* monoclinic Tl$_2$CuNbS$_4$ (space group No. 15): r2SCAN mass density 5.46 g/cm^3, formation energy with respect to competing phases 3 meV atom⁻¹, cohesive energy E$_c$ 4.05 eV/atom
* stannite-type CuZn$_2$GaSe$_4$: r2SCAN+rVV10 mass density 5.47 g/cm^3, formation energy with respect to competing phases 4 meV atom⁻¹, cohesive energy E$_c$ 3.35 eV/atom
* tetragonal La$_2$Cu$_2$In (space group No. 127): r2SCAN mass density 7.11 g/cm^3, formation energy with respect to competing phases 7 meV atom⁻¹, cohesive energy E$_c$ 3.98 eV/atom, density of states at the Fermi level 0.69 per eV per atom
* Na2GeS3 (space group P21/c): r2SCAN mass density 2.53 g/cm^3, formation energy with respect to competing phases -10 meV atom⁻¹, cohesive energy E$_c$ 3.48 eV/atom [measured: density = 2.51 g/cm³ (monoclinic)]
* LiLa2RuO6 (space group P21/c): r2SCAN mass density 6.51 g/cm^3, formation energy with respect to competing phases -50 meV atom⁻¹, cohesive energy E$_c$ 5.99 eV/atom
* rhombohedral BiGeTe$_3$ (space group No. 148): r2SCAN+D4 mass density 6.41 g/cm^3, formation energy with respect to competing phases -35 meV atom⁻¹
* tetragonal CuCd$_2$GaTe$_4$ (space group No. 82): r2SCAN+rVV10 mass density 5.91 g/cm^3, formation energy with respect to competing phases 12 meV atom⁻¹, cohesive energy E$_c$ 2.89 eV/atom
* La3PdCl3 (space group I4132): r2SCAN+rVV10 mass density 5.00 g/cm^3, cohesive energy E$_c$ 4.85 eV/atom